| compound | symmetry | theory | result |
|---|---|---|---|
| InCuAu₂ | #59 | r2SCAN meta-GGA | V/N 16.9 Å³/atom |
| C11H14BrKN4O2Pt | C2/m | r2SCAN+rVV10 | mean atoms-in-molecules (AIM) basin volume for K 20.4 Å³; mean atoms-in-molecules (AIM) basin volume for Pt 23.9 Å³; mean atoms-in-molecules (AIM) basin volume for C 8.9 Å³; mean atoms-in-molecules (AIM) basin volume for O 14.5 Å³; mean atoms-in-molecules (AIM) basin volume for N 11.5 Å³; mean atoms-in-molecules (AIM) basin volume for H 6.5 Å³ |